| Compound | System | Theory | Remark | kt2 (electromechanical coupling) [%] |
|---|---|---|---|---|
| wurtzite GaN with Zn on 12.5% of the cation sites and compensating vacancies on 4.17% of the N sites | fully relaxed, single Ga42Zn6N46 SQS | DFT (LDA) | not checked against measurements | 1.9 |